Computed values

In2Na2AsP (P-1) by GGA-PBEsol => longitudinal speed of sound in a polycrystal 3.533 km/s, transverse speed of sound in a polycrystal 1.869 km/s, elastic Debye temperature 210.9 K
NbSc2Si2 (P4/mbm), Zr at the Sc position (Zr_Sc), substituted fraction x = 1/12 by TM => density of states within about 0.4 eV of the Fermi level 0.787 states/eV per atom
MoIr2 (Pnma), (100) surface, 9.5 Å film by HSEsol => density of states within about 0.2 eV of the Fermi level 0.567 states/eV per atom
Ni3Pt5Si8 (Pm), neutral Pt vacancy (V_Pt) (site 1 of 5), 32-atom simulation cell, with respect to the elemental phases by HSE (remark: doubtful: it includes the strain energy of another functional's geometry) => defect formation energy 2.39 eV
Rb4Mg4Bi3As (I4mm) by HSE => volume 34.4 Å³ per atom
Au2Zr, thin (100)-oriented layer, roughly 7 angstroms thick by GGA-PBEsol => work function 4.15 eV
Lu4Te3SO3 (C2) by r²SCAN (remark: doubtful: the k-mesh, or the interpolation on it, may be too coarse) => median energy of the optical transitions 1.967 eV
IrYGe (Pnma) by OFR2 (remark: doubtful: it includes the strain energy of another functional's geometry) => energy of formation -0.99 eV per atom
GeSi3C3Sn (Amm2), B at the C position (B_C) (4-fold site), substituted fraction x = 1/12 by r2SCAN+D3(BJ)-ATM => substitution energy -0.11 eV
Sr2MnO3F (P4/nmm), (100) surface, 3.8 Å film by GGA-PBEsol (remark: not the ground state) => largest spin moment on one atom 3.106 μB
PdPtTi2Ge2 (Pm), neutral Ge vacancy (V_Ge) (site 6 of 8), 48-atom simulation cell, with respect to the elemental phases by HSE (remark: doubtful: it includes the strain energy of another functional's geometry) => defect formation energy 4.35 eV
SnNiCoZr (F-43m) by MACE-MPA-0 (machine-learned potential) => energy of formation -0.41 eV per atom
SnPd2Hf, thin (110)-oriented layer, roughly 9 angstroms thick by HSEsol => calculated band gap 0.00 eV
(11-20) Zn2CdMg2Se5 surface (R3m), d_slab = 4.1 Å by HSE => electron affinity 3.15 eV
Ti6NbZrSi8 (P2/m), neutral Ti vacancy (V_Ti) (site 4 of 4), 32-atom simulation cell, with respect to the elemental phases by HSE (remark: doubtful: it includes the strain energy of another functional's geometry) => defect formation energy 2.05 eV
ZnPt9La3B2 (P-3m1), P at the B position (P_B), substituted fraction x = 1/4 by r²SCAN => density of states within about 0.4 eV of the Fermi level 0.277 states/eV per atom
InAuNiSn (P3m1), neutral In-on-Ni antisite (next to 2 Au, 3 In and 3 Sn), 36-atom cell by r²SCAN => density of states within about 0.4 eV of the Fermi level 0.414 states/eV per atom
In12YCa3 (P4/mmm), neutral In vacancy (V_In) (site 2 of 5), 32-atom supercell by BEEF-vdW => density of states within about 0.4 eV of the Fermi level 0.495 states/eV per atom
Al3AgAs2Te2 (P-4m2) by HSE => mean electron mass 0.38 electron masses
BiInSc4O (P21/m), neutral O vacancy (V_O), 28-atom supercell by HSE => density of states within about 0.4 eV of the Fermi level 0.701 states/eV per atom
Al5InAsSb5 (P3m1) by HLE16 => calculated widest gap near the Fermi level 0.790 eV, calculated gap between filled and empty levels 0.790 eV
Si5CGe4 (Cm), (010) surface, 3.7 Å film by r²SCAN => electron affinity 4.37 eV
InAl5P6 (C222), neutral Al vacancy (site 3 of 3), 24-atom cell, from the pure elements by PET-OMat-S (machine-learned potential) => defect formation energy 4.95 eV
ZnRh3W2 (P4/mmm) by PET-MAD-S 1.6 (machine-learned potential) => volume 14.2 Å³ per atom